## a-InGaZnO (In:Ga:Zn = 10:1:1), O atom (bonded to 3 In; 3.56 Å from the defect) at an O vacancy holding one H (charge -1; as H on metal; the missing O was bonded to 3 In and 1 Zn; nearest metals In at 1.7 Å, In at 2.0 Å, In at 2.3 Å, In at 3.5 Å and In at 3.9 Å)
LAK on r2SCAN geometries results
remark: such values missed their lab check; a learned potential made the glass; it may ionize in a larger cell; metals trap two of the electrons, and in HSE06 such forms are almost never as stable as charge +1
quadrupole coupling C_Q of ¹⁷O: -4.79 MHz

## monoclinic ZrO2 in P21/c, Co on Zr's site, in its lowest form at each charge
r2SCAN meta-GGA results
remark: not checked against measurements
relaxation volume (charge -1, Fermi level at the valence band top): -1.8 Å³
relaxation volume (charge -1, Fermi level at the conduction band bottom): -1.9 Å³

## yttrium substituted for hafnium and complexed with one oxygen vacancy at the head-to-tail 90° (011) domain boundary in orthorhombic HfO2 (space group Pca21), a twin that exchanges b and c, by the operation (a,c,b), charge +1, defect at (0.5, 0, 0.5) and (0.25, -0.25, 0.75) of the non-polar parent's cell, 3-fold O site, one defect per 74 Å² of wall
PBEsol on r2SCAN+rVV10 geometries results
remark: not checked against measurements; the periodic cell distorts the wall's potential step; uncorrected for its images' field, which can attract the wall
size of its energy difference between the two domains: 0.097 eV

## BeHfSi in P6_3/mmc, r2SCAN lattice parameters and atomic positions
r2SCAN + Boltzmann transport with a constant mean free path results
remark: not checked against measurements
transverse orbital magnetoresistance Δρ/ρ (averaged over three axes, with field times mean free path at 100 T nm): 8.8 %
transverse orbital magnetoresistance Δρ/ρ (averaged over three axes, with field times mean free path at 1000 T nm): 170 %
longitudinal orbital magnetoresistance Δρ/ρ (averaged over three axes, with field times mean free path at 100 T nm): 5.8 %
longitudinal orbital magnetoresistance Δρ/ρ (averaged over three axes, with field times mean free path at 1000 T nm): 62 %

## the aqueous cleavage of the Ti-O bond of Ti(OH)2F-OTi(OH)3 (a cluster model of TiO2) by acid hydrolysis with H3O⁺, 3 further explicit waters, etchant at 1 mol/L, hydrolysis
ωB97M-V/SMD//B3LYP-D4 results
remark: this method missed its lab check; includes the metal's uptake of water; the metal may hold too few waters; forms with a further bridge, which can be much lower, were left out
Gibbs energy of the reactant complex relative to the separated reactants (25 °C): 0.1 kJ/mol
Gibbs energy of the transition state relative to the separated reactants (Ti-O breaks, 25 °C): 32.9 kJ/mol
Gibbs energy of the product complex relative to the separated reactants (25 °C): 27.0 kJ/mol

## a-InGaZnO (In:Ga:Zn = 2:1:2), O atom (bonded to 1 In, 1 Ga and 2 Zn; 3.05 Å from the defect) at interstitial H (charge +1; as a hydroxyl; nearest metals Zn at 2.5 Å, Zn at 2.5 Å, Zn at 2.5 Å, In at 2.6 Å and In at 2.7 Å)
LAK on r2SCAN geometries results
remark: such values missed their lab check; a learned potential made the glass; the structure isn't a minimum in HSE06
quadrupole coupling C_Q of ¹⁷O: -1.70 MHz

## Co at the hcp Ru Σ7(0001) twist boundary, substitutional solute on the Ru site, 0.75 atoms nm⁻²
PBEsol + Landauer transport results
remark: the same calculation in r2SCAN missed its lab check on pure metals' clean boundaries; what a magnetic solute adds depends strongly on the functional; may not be converged
specific resistance added to the clean boundary's: -0.006 fΩ m²
specific resistance: 0.619 fΩ m²
mean electron reflection probability: 50.9 %
Landauer conductance per area: 0.8227 ×10¹⁵ S/m²

## Ti(CH3C(CH2)CH3)(CH3)Cl2 adsorbed on Al-terminated γ-TiAl(110)
rev-vdW-DF2 results
remark: some starts fell apart, so it may be short-lived
net Bader charge on the adsorbate: -2.37 e
work function change on adsorption (one adsorbate per 1.37 nm²): 0.04 eV
highest harmonic wavenumber of the adsorbate: 3011 cm-1